First-principles data

Calculations on CoRu2O4 (space group Fd-3m) with r2SCAN+U (remark: the magnetic order is undecided) yield a total magnetic moment per atom of 0.29 Bohr magnetons per atom. With r2SCAN+rVV10, we obtain for SrGe2 (space group No. 194) a total magnetic moment per atom of 0.00 Bohr magnetons per atom. With r2SCAN, we obtain for MgZn2GaN3 (space group P63mc) a total magnetic moment per atom of 0.00 Bohr magnetons per atom. With r2SCAN, we obtain for ZrSr2Se4 (space group No. 11) a total magnetic moment per atom of 0.00 Bohr magnetons per atom.